Compound & System & Theory & Remark & Initial-state Ga 1s binding-energy shift (relative to its element's mean in the defect-free film) [eV] & Initial-state Ga 1s binding-energy shift (relative to the same atom without the defect) [eV] \\
\hline
a-InGaZnO (In:Ga:Zn = 1:4:1) & Ga atom (bonded to 5 O; 3.87 Å from the defect) at an O vacancy holding two H (charge 0; as two H on metals; the missing O was bonded to 1 In, 1 Ga and 2 Zn; nearest metals Zn at 1.9 Å, Zn at 2.0 Å, In at 2.2 Å, Ga at 2.3 Å and Ga at 3.6 Å) & r2SCAN & not checked against measurements; a learned potential made the glass; includes a lasting rearrangement of the glass; with the core hole its sign may differ & 0.10 & 0.24 \\
a-InGaZnO$_4$ at a low density of 5.53 g/cm³ & Ga atom (bonded to 4 O; 3.43 Å from the defect) at an O vacancy with one H 2.7 Å away (charge -1; as H on metal; the missing O was bonded to 1 Ga and 2 Zn; the metals nearest to the vacant site are Ga at 1.4 Å, Zn at 1.8 Å, Ga at 2.9 Å, Zn at 3.4 Å and Ga at 3.7 Å) & r2SCAN & not checked against measurements; a learned potential made the glass; metals trap two of the electrons, and in HSE06 such forms are almost never as stable as charge +1; without the cell's charged background, about 0.2 eV higher per unit of positive charge; with the core hole its sign may differ & 0.16 & -0.06 \\
a-InGaZnO (In:Ga:Zn = 2:3:1) & Ga atom (bonded to 4 O; 3.07 Å from the defect) at an O vacancy with one H 2.0 Å away (charge -1; as H on metal; the missing O was bonded to 1 In and 2 Ga; the metals nearest to the vacant site are In at 1.5 Å, Ga at 2.0 Å, Ga at 2.6 Å, Zn at 3.3 Å and Ga at 3.4 Å) & r2SCAN & not checked against measurements; a learned potential made the glass; it may ionize in a larger cell; metals trap two of the electrons, and in HSE06 such forms are almost never as stable as charge +1; without the cell's charged background, about 0.2 eV higher per unit of positive charge; with the core hole its sign may differ & -0.03 & 0.06 \\
amorphous ternary oxide containing indium and gallium in a mole ratio of 1 to 5 & Ga atom (bonded to 5 O; 2.62 Å from the defect) at interstitial H (charge +1; as a hydroxyl; nearest metals Ga at 2.5 Å, In at 2.6 Å, Ga at 2.6 Å, Ga at 2.7 Å and In at 2.8 Å) & r2SCAN & not checked against measurements; a learned potential made the glass; without the cell's charged background, about 0.2 eV higher per unit of positive charge; with the core hole its sign may differ & 0.62 & 0.46 \\
amorphous ternary oxide containing indium and gallium in a mole ratio of 1 to 1 & Ga atom (bonded to 5 O; 3.47 Å from the defect) at an O vacancy (charge 0; the missing O was bonded to 3 In and 1 Ga; nearest metals Ga at 1.5 Å, In at 2.0 Å, In at 2.4 Å, In at 2.5 Å and Ga at 3.5 Å) & r2SCAN & not checked against measurements; a learned potential made the glass; with the core hole its sign may differ & -0.45 & -0.04 \\
amorphous ternary oxide containing gallium and zinc in a mole ratio of 2 to 1 & Ga atom (with a share of the trapped electrons; neighbours O at 1.85, 1.88 and 1.90 Å; nearest metal Zn at 2.49 Å; 4.39 Å from the defect) at interstitial H (charge -1; as a hydroxyl; nearest metals Ga at 2.3 Å, Zn at 2.4 Å, Ga at 2.5 Å, Ga at 2.5 Å and Zn at 2.7 Å) & r2SCAN & not checked against measurements; a learned potential made the glass; metals trap two of the electrons; includes a lasting rearrangement of the glass; without the cell's charged background, about 0.2 eV higher per unit of positive charge; with the core hole its sign may differ & 0.01 & 0.44 \\
a-Ga$_2$O$_3$ & Ga atom (bonded to 4 O; to 5 O without the defect; 3.45 Å from the defect) at interstitial H (charge -1; as a hydroxyl; nearest metals Ga at 2.4 Å, Ga at 2.5 Å, Ga at 2.8 Å, Ga at 3.0 Å and Ga at 3.0 Å) & r2SCAN & not checked against measurements; a learned potential made the glass; metals trap two of the electrons; includes a lasting rearrangement of the glass; without the cell's charged background, about 0.2 eV higher per unit of positive charge; with the core hole its sign may differ & 0.72 & 0.56 \\
amorphous Ga-Zn oxide (Ga:Zn = 1:1) & Ga atom (bonded to 4 O; 2.40 Å from the defect) at an O vacancy holding two H (charge +2; as one H on metal and a hydroxyl; the missing O was bonded to 2 Ga and 1 Zn; nearest metals Ga at 1.7 Å, Ga at 1.9 Å, Zn at 2.3 Å, Zn at 2.7 Å and Ga at 3.4 Å) & r2SCAN & not checked against measurements; a learned potential made the glass; without the cell's charged background, about 0.2 eV higher per unit of positive charge; with the core hole its sign may differ & 0.75 & 0.53 \\